First-principles data

Q: What does HSE06 give for BaAgAuSiSe4 (C2)?
A: The ΔH_mix relative to BaAu2SiSe4 (I222) and BaAg2SiSe4 (I222) is 3.393 meV/atom and the harmonic average of the effective mass of holes over crystal directions is 0.366 m_e.